| compound | case | method | remark | minimum Hf(molecule)–C(inhibitor) distance [Å] | Hf height of the precursor above the pristine layer's top heavy atom [Å] | net Bader charge on the adsorbed molecule [e] |
|---|---|---|---|---|---|---|
| clean Pt(111) surface | HfCl4 adsorbed on a full inhibitor layer of pyridine (bound by pyridine → C5H4N* + ½ H2; 4.2 per nm²), less one molecule per cell,, surface cell area 1.67 nm² | r²SCAN+rVV10 | it binds more strongly between the inhibitors | 2.64 | 1.1 | -0.15 |
| amorphous SiO2 with 4.1 OH per nm² | HfCl4 adsorbed on a full inhibitor layer of phenol (bound by phenol + OH* → C6H5O* + H2O; 4.1 per nm²), less one molecule per cell,, 1.45 nm² cell | r²SCAN+rVV10 | one patch of a glass that a learned potential made; the slab has a lower form | 3.69 | -0.1 | -0.03 |